Pb4SnS3Se2 (Imm2), Ge atom occupying a Pb lattice site (GePb) (site 4 of 4), 1 out of 12 by HISS (remark: doubtful: the cells may differ in a second way, such as a distortion that only some of them made, so their differences needn't come from the stated change) → calculated widest band gap in the vicinity of the Fermi level 0.791 eV, calculated HOMO-LUMO energy gap ΔEHL 0.791 eV
V2WPd12 (I4/m) by BEEF-vdW → V/N 15.2 Å³ per atom
BaZn2AsSb (P4/nmm), (100) slab, 9.7 Å thick film by r2SCAN+SOC (remark: doubtful: it includes the strain energy of another functional's geometry) → γ_surf 0.50 J/m^2
Ta4Al3 (P6/mmm), neutral interstitial N (N_i), 28-atom host supercell, Al-rich regime by PET-OMAD-S (machine-learned potential) → E_f -1.00 eV
TiTaMo3 (Fmm2), (010) surface, 4.5 Å film by N12 → work function φ 4.29 eV
RuAl2 (Fddd), Pb atom occupying an Al lattice site (PbAl), 1 out of 32 by r2SCAN+SOC (remark: doubtful: it includes the strain energy of another functional's geometry) → energy of substitution 3.59 eV
In2GaP2As (P-3m1), neutral P vacancy (VP), 24-atom supercell, elemental reference states by r2SCAN → E_f 0.02 eV
Fe2Ir5Ni2 (C2/m) by PET-OMat-S (machine-learned potential) (remark: not the ground state) → G_Hill 120.1 GPa, Young's modulus (Voigt–Reuss–Hill average) 302.2 GPa, VRH Poisson's ratio 0.258, speed of sound (longitudinal, polycrystalline) 4.720 km s⁻¹, S-wave velocity of the polycrystalline material 2.695 km s⁻¹, θD^el 376.5 K
Ni3AgSn2Sb (Cm) by PBEsol+DMFT → maximum dynamically screened moment of a d shell in the paramagnetic state 0.055 μ_B, instantaneous d-shell moment (maximum over sites) 0.954 μ_B, quasiparticle mass enhancement factor m*/mb 1.212
Zn5In2S8 (I-4m2) by HSE06 → calculated widest band gap in the vicinity of the Fermi level 2.600 eV, calculated HOMO-LUMO energy gap ΔEHL 2.600 eV [experimental value: Zn5In2S8 (hexagonal): band gap 2.84 eV]
Hf5Si3 (P63/mcm), Sn substituting for Si, 1 in 18 by PBEsol → average DOS within approximately ±0.4 eV of the Fermi level 0.491 states/eV per atom
Ti3NSe (Cmcm), Te atom occupying a Se lattice site (TeSe), 1 out of 6 by MS-PBEl → average DOS within approximately ±0.4 eV of the Fermi level 0.608 states/eV per atom
Bi2Se2Te (Immm), (100) slab, 8.5 Å thick film by PBEsol → γ_surf 0.28 J/m^2
Hf6PtSe2 (P-62m) by PBEsol → bulk modulus 143 GPa
Ag4CuAuV2Te8 (I-4m2) by r2SCAN → crystal density 6.064 g/cm3, avg. NN distance rNN 2.624 Å, lattice constant a 9.046 Å, cell length c 12.14 Å, Cu–neighbour distance averaged over the 4 closest atoms 2.545 Å, Au–neighbour distance averaged over the 4 closest atoms 2.678 Å
Ir2Rh (Immm), (001) slab, 4.0 Å thick film by PBEsol+DMFT → maximum dynamically screened moment of a d shell in the paramagnetic state 0.253 μ_B, instantaneous d-shell moment (maximum over sites) 1.298 μ_B, quasiparticle mass enhancement factor m*/mb 1.142
InSb3Te6 (Pm) by PET-MAD-S 1.6 (machine-learned potential) (remark: doubtful: it includes the strain energy of another functional's geometry) → ΔHf -0.22 eV per atom
SrGaSb (Pnma) by PET-OMAD-S (machine-learned potential) → ΔHf -0.69 eV per atom
Zr2NiCu (P21/m), (010) surface, 8.3 Å film by PET-OMat-S (machine-learned potential) → γ_surf 1.74 J/m^2
ordered Ga0.4Al0.6P0.8As0.2 (Imm2) by rSCAN (remark: doubtful: it includes the strain energy of another functional's geometry) → ΔHf -0.64 eV per atom
FrAgSnCl4F2 (C2) by r2SCAN (remark: doubtful: the cell and its end members may not have kept one structure) → mixing energy relative to FrAgSnF6 and FrAgSnCl6 in the P312 structure -24.52 meV/atom
NiCuAl (Cmcm), (010) slab, 17.6 Å thick film by LDA → average DOS within approximately ±0.2 eV of the Fermi level 0.422 states/eV per atom
ScRuGa (P-62m), neutral Ga vacancy (VGa) (next to 6 Ru and 3 Sc), 27-atom supercell, elemental reference states by PET-OMAD-S (machine-learned potential) → E_f 3.09 eV
Be4CdTe5 (I-4m2), (100) slab, 4.1 Å thick film by HISS+SOC → calculated VBM–CBM gap 2.89 eV
FeSi2 (Fm-3m), (110) surface, 5.7 Å film by r2SCAN → avg. NN distance rNN 2.273 Å, separation of the film's two opposite outermost atomic planes 3.884 Å, minimum distance between any two atoms 2.249 Å
Ga6P2AsSb3 (P3m1), Se atom occupying a Sb lattice site (SeSb) (site 2 of 3), 1 out of 9 by TPSS → calculated HOMO-LUMO energy gap ΔEHL 0.000 eV
Pd2As3N (P21) by PET-MAD-S 1.6 (machine-learned potential) → V/N 16.4 Å³ per atom
Ru2Co2NiRh (Pmm2) by PBEsol → V/N 12.0 Å³ per atom
PtPd2Cu (Cmcm), (001) surface, 5.7 Å film by r2SCAN → average DOS within approximately ±0.2 eV of the Fermi level 1.470 states/eV per atom
ordered HfS0.25Se1.25Te0.5 (P3m1), neutral Te-on-Se antisite defect (TeSe) (site 2 of 5), periodic cell with 36 atoms by r2SCAN+D3(BJ) → average DOS within approximately ±0.4 eV of the Fermi level 0.184 states/eV per atom
VTi3C3N (R3m), (11-20) slab, 4.5 Å thick film by PBEsol+DMFT → calculated VBM–CBM gap 0.00 eV
Sr4Sb2N (I4/mmm), (100) surface, 7.5 Å film by HISS → average DOS within approximately ±0.2 eV of the Fermi level 0.546 states/eV per atom